{"compound": "PbMgSnSe3", "space_group": "Imm2", "method": "GGA-PBEsol", "remark": "without LO-TO splitting", "highest Γ-point phonon frequency [cm^-1]": 212}
{"compound": "Al2In2N3Sb", "space_group": "Cm", "method": "PET-MAD-S 1.6 (machine-learned potential)", "remark": "without LO-TO splitting", "highest Γ-point phonon frequency [cm^-1]": 688}
{"compound": "SnCuAg2", "space_group": "Pmmm", "method": "PET-OMat-S (machine-learned potential)", "remark": "without LO-TO splitting", "highest Γ-point phonon frequency [cm^-1]": 151}
{"compound": "Lu2BiTe", "space_group": "R-3m", "method": "SevenNet-l3i5 (machine-learned potential)", "remark": "without LO-TO splitting", "highest Γ-point phonon frequency [cm^-1]": 98}
{"compound": "PbGa2HgBr4", "space_group": "C2/m", "method": "HSE06", "remark": "without LO-TO splitting", "highest Γ-point phonon frequency [cm^-1]": 129}
{"compound": "NbTiSi", "space_group": "P4/nmm", "method": "PET-OMat-S (machine-learned potential)", "remark": "without LO-TO splitting", "highest Γ-point phonon frequency [cm^-1]": 365}
{"compound": "Nb2Ru3Co", "space_group": "R-3m", "method": "HSE06", "remark": "without LO-TO splitting", "highest Γ-point phonon frequency [cm^-1]": 305}
{"compound": "In4Se5S", "space_group": "Cm", "method": "r²SCAN+D3(BJ)", "remark": "without LO-TO splitting", "highest Γ-point phonon frequency [cm^-1]": 292}